DFT results

| crystal | case | functional | remark | infrared intensity (per cell, field normal to the surface) [km/mol] |
|---|---|---|---|---|
| α-cristobalite SiO2(101) with 4.9 single silanols per nm² | band of the Si-O stretch of OH bonded to Hf and Si (one mode per cell) at the reacting site after the step O-H* + Hf(NEtMe)4 → O-Hf(NEtMe)3* + HNEtMe, 1.6 nm² cell | r²SCAN+rVV10 | not checked against measurements; the product may have lower forms | 100 |